Computed values

compound & space group & case & observed & theory & remark & result \\
\hline
TaAlSi & P3112 & - & - & PET-OMat-S (machine-learned potential) & - & single-crystal elastic constant C44 60.84 GPa; Poisson's ratio (Voigt–Reuss–Hill average) 0.261; longitudinal wave velocity of the polycrystalline aggregate 5.705 km/s; aggregate shear-wave velocity V$_S$ 3.246 km/s; Debye temperature Θ$_D$ from the average sound velocity 429.9 K \\
TiCr$_2$Pt$_9$ & P4/mmm & - & - & MACE-MPA-0 (machine-learned potential) & - & single-crystal elastic constant C44 119.1 GPa; Poisson's ratio (Voigt–Reuss–Hill average) 0.313; longitudinal wave velocity of the polycrystalline aggregate 4.678 km/s; aggregate shear-wave velocity V$_S$ 2.440 km/s; Debye temperature Θ$_D$ from the average sound velocity 327.9 K \\
IrYF$_6$ & R$\bar{3}$ & - & - & SevenNet-0 (machine-learned potential) & - & single-crystal elastic constant C44 18.76 GPa; Poisson's ratio (Voigt–Reuss–Hill average) 0.239; longitudinal wave velocity of the polycrystalline aggregate 2.481 km/s; aggregate shear-wave velocity V$_S$ 1.453 km/s; Debye temperature Θ$_D$ from the average sound velocity 190.3 K \\
Zn$_2$Cd$_3$S$_3$Te$_2$ & R3m & - & - & GGA-PBEsol & - & single-crystal elastic constant C44 16.09 GPa; Poisson's ratio (Voigt–Reuss–Hill average) 0.346; longitudinal wave velocity of the polycrystalline aggregate 3.893 km/s; aggregate shear-wave velocity V$_S$ 1.887 km/s; Debye temperature Θ$_D$ from the average sound velocity 213.3 K \\
La$_3$O & R$\bar{3}$c & - & - & MACE-MPA-0 (machine-learned potential) & - & single-crystal elastic constant C44 16.26 GPa; Poisson's ratio (Voigt–Reuss–Hill average) 0.323; longitudinal wave velocity of the polycrystalline aggregate 3.267 km/s; aggregate shear-wave velocity V$_S$ 1.669 km/s; Debye temperature Θ$_D$ from the average sound velocity 186.5 K \\
Zn$_2$VSe$_4$ & I$\bar{4}$ & - & - & MACE-MPA-0 (machine-learned potential) & - & single-crystal elastic constant C44 18.64 GPa; Poisson's ratio (Voigt–Reuss–Hill average) 0.273; longitudinal wave velocity of the polycrystalline aggregate 3.296 km/s; aggregate shear-wave velocity V$_S$ 1.841 km/s; Debye temperature Θ$_D$ from the average sound velocity 207.8 K \\
InAl4N2P3 & R3m & - & - & SevenNet-0 (machine-learned potential) & - & single-crystal elastic constant C44 27.00 GPa; Poisson's ratio (Voigt–Reuss–Hill average) 0.348; empirically estimated Vickers hardness 4.923 GPa; longitudinal wave velocity of the polycrystalline aggregate 6.540 km/s; aggregate shear-wave velocity V$_S$ 3.157 km/s; Debye temperature Θ$_D$ from the average sound velocity 407.4 K \\
LaZnGa$_2$Al$_4$ & P4/mmm & - & - & GGA-PBEsol & - & single-crystal elastic constant C44 59.08 GPa; Poisson's ratio (Voigt–Reuss–Hill average) 0.246; longitudinal wave velocity of the polycrystalline aggregate 5.352 km/s; aggregate shear-wave velocity V$_S$ 3.106 km/s; Debye temperature Θ$_D$ from the average sound velocity 384.9 K \\
GeSb$_4$Se$_7$ & P$\bar{3}$m1 & - & - & rev-vdW-DF2 & - & single-crystal elastic constant C44 29.97 GPa; Poisson's ratio (Voigt–Reuss–Hill average) 0.233 \\
Ti$_4$CoAu & P4/mmm & - & - & MACE-MPA-0 (machine-learned potential) & - & single-crystal elastic constant C44 77.21 GPa; Poisson's ratio (Voigt–Reuss–Hill average) 0.340; longitudinal wave velocity of the polycrystalline aggregate 5.323 km/s; aggregate shear-wave velocity V$_S$ 2.620 km/s; Debye temperature Θ$_D$ from the average sound velocity 349.4 K \\
Hg$_5$ZnSTe$_5$ & P3m1 & - & - & Stillinger-Weber (force field) & - & single-crystal elastic constant C44 14.03 GPa; Poisson's ratio (Voigt–Reuss–Hill average) 0.346; longitudinal wave velocity of the polycrystalline aggregate 2.998 km/s; aggregate shear-wave velocity V$_S$ 1.453 km/s; Debye temperature Θ$_D$ from the average sound velocity 154.5 K \\
KLaTi$_2$O$_6$ & P4/mmm & - & - & MACE-MPA-0 (machine-learned potential) & - & single-crystal elastic constant C44 94.07 GPa; Poisson's ratio (Voigt–Reuss–Hill average) 0.271; longitudinal wave velocity of the polycrystalline aggregate 7.875 km/s; aggregate shear-wave velocity V$_S$ 4.415 km/s; Debye temperature Θ$_D$ from the average sound velocity 635.4 K \\
Ga$_5$N$_2$PAs$_2$ & R3m & - & - & PET-MAD-S 1.6 (machine-learned potential) & - & single-crystal elastic constant C44 48.87 GPa; Poisson's ratio (Voigt–Reuss–Hill average) 0.270; empirically estimated Vickers hardness 7.785 GPa; longitudinal wave velocity of the polycrystalline aggregate 5.544 km/s; aggregate shear-wave velocity V$_S$ 3.112 km/s; Debye temperature Θ$_D$ from the average sound velocity 398.0 K \\
ordered LuTe$_{0.5}$S$_{0.5}$ & R$\bar{3}$m & - & - & PET-OMat-S (machine-learned potential) & - & single-crystal elastic constant C44 57.29 GPa; Poisson's ratio (Voigt–Reuss–Hill average) 0.305; longitudinal wave velocity of the polycrystalline aggregate 3.748 km/s; aggregate shear-wave velocity V$_S$ 1.987 km/s; Debye temperature Θ$_D$ from the average sound velocity 231.2 K \\
Na2NiCuAs2 & P-6m2 & - & - & MACE-MPA-0 (machine-learned potential) & - & single-crystal elastic constant C44 10.63 GPa; Poisson's ratio (Voigt–Reuss–Hill average) 0.344; longitudinal wave velocity of the polycrystalline aggregate 3.892 km/s; aggregate shear-wave velocity V$_S$ 1.900 km/s; Debye temperature Θ$_D$ from the average sound velocity 230.9 K \\
B11 TiAg & P4/nmm & - & - & PET-MAD-S 1.6 (machine-learned potential) & - & single-crystal elastic constant C44 67.13 GPa; Poisson's ratio (Voigt–Reuss–Hill average) 0.345; longitudinal wave velocity of the polycrystalline aggregate 4.609 km/s; aggregate shear-wave velocity V$_S$ 2.244 km/s; Debye temperature Θ$_D$ from the average sound velocity 290.6 K \\
Ta$_6$FeSb$_2$ & P$\bar{6}$2m & - & - & MACE-MPA-0 (machine-learned potential) & - & single-crystal elastic constant C44 92.04 GPa; Poisson's ratio (Voigt–Reuss–Hill average) 0.354; longitudinal wave velocity of the polycrystalline aggregate 4.622 km/s; aggregate shear-wave velocity V$_S$ 2.198 km/s; Debye temperature Θ$_D$ from the average sound velocity 281.0 K \\
SrRu$_2$O$_6$ & P6$_3$/mcm & - & - & N12 & - & single-crystal elastic constant C44 27.83 GPa; Poisson's ratio (Voigt–Reuss–Hill average) 0.340; longitudinal wave velocity of the polycrystalline aggregate 5.330 km/s; aggregate shear-wave velocity V$_S$ 2.624 km/s; Debye temperature Θ$_D$ from the average sound velocity 367.9 K \\
Zn$_8$Sn & I4/mmm & on the lattice of Cu8Sn & - & PET-OMat-S (machine-learned potential) & - & single-crystal elastic constant C44 9.45 GPa; Poisson's ratio (Voigt–Reuss–Hill average) 0.441 \\
rock-salt InP & Fm-3m & at 1 GPa & InP (F-43m) at ambient pressure: Poisson's ratio = 0.36, longitudinal speed of sound = 5.16 km/s, transverse speed of sound = 3.1 km/s; InP (zincblende, F-43m) at ambient pressure: Debye temperature = 321 K (0 K) & vdW-DF3-opt2 & - & single-crystal elastic constant C44 26.10 GPa; Poisson's ratio (Voigt–Reuss–Hill average) 0.297; longitudinal wave velocity of the polycrystalline aggregate 4.750 km/s; aggregate shear-wave velocity V$_S$ 2.552 km/s; Debye temperature Θ$_D$ from the average sound velocity 308.6 K \\
CrPtGa & P3m1 & - & - & HSE06 & doubtful: the cell is unstable against strain in DFT & single-crystal elastic constant C44 34.76 GPa; Poisson's ratio (Voigt–Reuss–Hill average) 0.365; longitudinal wave velocity of the polycrystalline aggregate 4.134 km/s; aggregate shear-wave velocity V$_S$ 1.905 km/s; Debye temperature Θ$_D$ from the average sound velocity 258.2 K \\
CuAu-I ordered In$_{0.5}$Ga$_{0.5}$As & P$\bar{4}$m2 & - & - & SevenNet-l3i5 (machine-learned potential) & - & single-crystal elastic constant C44 30.66 GPa; Poisson's ratio (Voigt–Reuss–Hill average) 0.291; empirically estimated Vickers hardness 3.890 GPa; longitudinal wave velocity of the polycrystalline aggregate 4.097 km/s; aggregate shear-wave velocity V$_S$ 2.226 km/s; Debye temperature Θ$_D$ from the average sound velocity 247.4 K \\
TiNi$_7$ & P$\bar{6}$m2 & on the lattice of VNi7 & - & GGA-PBEsol & - & single-crystal elastic constant C44 74.95 GPa; largest atomic spin magnetic moment 0.302 μ_B; Poisson's ratio (Voigt–Reuss–Hill average) 0.339; longitudinal wave velocity of the polycrystalline aggregate 6.393 km/s; aggregate shear-wave velocity V$_S$ 3.155 km/s; Debye temperature Θ$_D$ from the average sound velocity 480.9 K \\
Sc$_4$YN$_5$ & I4/m & - & - & MACE-MPA-0 (machine-learned potential) & - & single-crystal elastic constant C44 156.9 GPa; Poisson's ratio (Voigt–Reuss–Hill average) 0.175; longitudinal wave velocity of the polycrystalline aggregate 9.016 km/s; aggregate shear-wave velocity V$_S$ 5.658 km/s; Debye temperature Θ$_D$ from the average sound velocity 804.8 K \\